DFT results

crystal & space group & system & theory & result \\
\hline
Cu$_2$Ga$_2$SeS$_3$ & #5 & - & AMSET without the carriers' screening of phonons (r²SCAN's bands fitted to HSE06's, with spin-orbit coupling) & μ$_p$ at 900 K from AMSET 11 cm2/V·s; p-type PF_max (AMSET, 900 K) 28.2 μW/(cm K²); AMSET thermopower at 900 K for 10¹⁹ cm⁻³ hole doping 525 μV K⁻¹; figure of merit zT at 900 K and optimal hole doping, using an assumed value of κ$_l$ 1.23; hole mobility μ$_h$ at 900 K along the second-highest-mobility axis (AMSET) 11 cm2/V·s; inverse hole lifetime due to polar phonons in the impurity-free crystal at 900 K 158.0 per ps \\
In$_3$GaN$_4$ & #8 & - & AMSET without the carriers' screening of phonons (r²SCAN's bands fitted to HSE06's, with spin-orbit coupling) & μ$_p$ at 900 K from AMSET 6 cm2/V·s; p-type PF_max (AMSET, 900 K) 23.2 μW/(cm K²); AMSET thermopower at 900 K for 10¹⁹ cm⁻³ hole doping 542 μV K⁻¹; figure of merit zT at 900 K and optimal hole doping, using an assumed value of κ$_l$ 1.05; hole mobility μ$_h$ at 900 K along the second-highest-mobility axis (AMSET) 6 cm2/V·s; inverse hole lifetime due to polar phonons in the impurity-free crystal at 900 K 177.2 per ps \\
MgCd2Te3 & Cc & - & AMSET without the carriers' screening of phonons (r²SCAN's bands fitted to HSE06's, with spin-orbit coupling) & μ$_p$ at 900 K from AMSET 10 cm2/V·s; p-type PF_max (AMSET, 900 K) 11.2 μW/(cm K²); AMSET thermopower at 900 K for 10¹⁹ cm⁻³ hole doping 451 μV K⁻¹; figure of merit zT at 900 K and optimal hole doping, using an assumed value of κ$_l$ 0.70; hole mobility μ$_h$ at 900 K along the second-highest-mobility axis (AMSET) 10 cm2/V·s; inverse hole lifetime due to polar phonons in the impurity-free crystal at 900 K 222.9 per ps \\
In$_2$TeS$_2$ & #109 & - & AMSET without the carriers' screening of phonons (r²SCAN's bands fitted to HSE06's, with spin-orbit coupling) & μ$_p$ at 900 K from AMSET 0.0 cm2/V·s; p-type PF_max (AMSET, 900 K) 1.2 μW/(cm K²); AMSET thermopower at 900 K for 10¹⁹ cm⁻³ hole doping 574 μV K⁻¹; figure of merit zT at 900 K and optimal hole doping, using an assumed value of κ$_l$ 0.11; hole mobility μ$_h$ at 900 K along the second-highest-mobility axis (AMSET) 0.0 cm2/V·s; inverse hole lifetime due to polar phonons in the impurity-free crystal at 900 K 694.6 per ps \\
CdZn$_3$S$_4$ & #215 & - & AMSET without the carriers' screening of phonons (r²SCAN's bands fitted to HSE06's, with spin-orbit coupling) & μ$_p$ at 900 K from AMSET 6 cm2/V·s; p-type PF_max (AMSET, 900 K) 22.7 μW/(cm K²); AMSET thermopower at 900 K for 10¹⁹ cm⁻³ hole doping 552 μV K⁻¹; figure of merit zT at 900 K and optimal hole doping, using an assumed value of κ$_l$ 1.04; hole mobility μ$_h$ at 900 K along the second-highest-mobility axis (AMSET) 6 cm2/V·s; inverse hole lifetime due to polar phonons in the impurity-free crystal at 900 K 311.7 per ps \\
SnGeO$_3$ & #148 & - & AMSET without the carriers' screening of phonons (r²SCAN's bands fitted to HSE06's, with spin-orbit coupling) & μ$_p$ at 900 K from AMSET 10 cm2/V·s; p-type PF_max (AMSET, 900 K) 2.8 μW/(cm K²); AMSET thermopower at 900 K for 10¹⁹ cm⁻³ hole doping 323 μV K⁻¹; figure of merit zT at 900 K and optimal hole doping, using an assumed value of κ$_l$ 0.21; hole mobility μ$_h$ at 900 K along the second-highest-mobility axis (AMSET) 9 cm2/V·s; inverse hole lifetime due to polar phonons in the impurity-free crystal at 900 K 329.7 per ps \\
Bi2OS2 & P4/nmm & temperature: 900, bands: hse06, carriers: holes, doping: 19 & AMSET without the carriers' screening of phonons (r²SCAN's bands fitted to HSE06's, with spin-orbit coupling) & μ$_p$ at 900 K from AMSET 32 cm2/V·s; hole mobility μ$_h$ at 900 K along the second-highest-mobility axis (AMSET) 49 cm2/V·s; relative contribution of polar optical phonons to hole scattering in the pure crystal at 900 K 93 %; inverse hole lifetime due to polar phonons in the impurity-free crystal at 900 K 192.0 per ps; hole drift mobility μ computed using AMSET at a carrier density of 10¹⁹ cm⁻³ and 900 K 32 cm2/V·s; AMSET electrical conductivity at 900 K for a hole concentration of 10¹⁹ cm⁻³ 58 S/cm \\